Computed values

Crystal; System; Theory; Remark; out-of-plane component of the cation–anion relative polar displacement for cation layer 1 [angstrom]; out-of-plane component of the cation–anion relative polar displacement for cation layer 2 [angstrom]; out-of-plane component of the cation–anion relative polar displacement for cation layer 3 [angstrom]; out-of-plane component of the cation–anion relative polar displacement for cation layer 4 [angstrom]; out-of-plane component of the cation–anion relative polar displacement for cation layer 5 [angstrom]; out-of-plane component of the cation–anion relative polar displacement for cation layer 6 [angstrom]
wurtzite-type GaN(0001) layer contacted on both sides by grounded WSi2(110) electrodes; 8 cation planes thick, tetragonal WSi2 strained to fit the film, abrupt single-domain model, planes counted from the interface that the polarization points away from; r2SCAN+rVV10; "not checked against measurements; the electrode is strained by up to 6.1%; an electrode reconstructed"; 0.66; 0.65; 0.65; 0.65; 0.65; 0.65